orthorhombic Nb2O5 [Pbam, No. 55] was studied in PBEsol, where its structural energy difference relative to the I4/mmm form equals -65.34 meV atom⁻¹.
Within LDA (VWN), tetragonal CuO [P4/nmm, No. 129] (remark: doubtful: it includes the strain energy of another functional's geometry) is found to have a structural energy difference relative to the I4/mmm form of 61.43 meV atom⁻¹.
Within PBE, alpha-quartz SiO2 (remark: doubtful: it includes the strain energy of another functional's geometry) is found to have a structural energy difference relative to the I4/mmm form of -46.30 meV atom⁻¹.
Within GFN1-xTB (tight binding), bcc Cu is found to have a structural energy difference relative to the I4/mmm form of 4.11 meV atom⁻¹.